Simulation summary

YAgAl2 (R-3m) by r²SCAN -> width of the photon-energy range with indefinite permittivity 0.00 eV, chroma 3, CIELAB L* 78, CIELAB a* -1, CIELAB b* -3, lowest principal plasma energy 2.79 eV
tetragonal Hf3Al2 (P4_2/mnm), (101) surface plane by r²SCAN -> work function φ 4.46 eV